Calculated properties

At the r2SCAN level, LaCu₃S₃ [No. 148] shows a lattice constant a of 6.752 Å and a lattice constant c of 20.02 Å.
At the PET-OMat-S (machine-learned potential) level, Mo₄Co₃ [No. 191] shows a bulk modulus of 241 GPa.